## amorphous Ge9Sb39Se52
r²SCAN results
remark: a learned potential made the glass
static dielectric constant: 25.747